[B1WC] CuAg3Cd2Sn2Se8 (C2) (remark: doubtful: it includes the strain energy of another functional's geometry): mixing energy relative to Cu2CdSnSe4 and Ag2CdSnSe4 in the I-42m structure = 2.880 meV atom⁻¹
[B1WC] Cu3AgCd2Sn2Se8 (C2) (remark: doubtful: it includes the strain energy of another functional's geometry): mixing energy relative to Cu2CdSnSe4 and Ag2CdSnSe4 in the I-42m structure = 2.965 meV atom⁻¹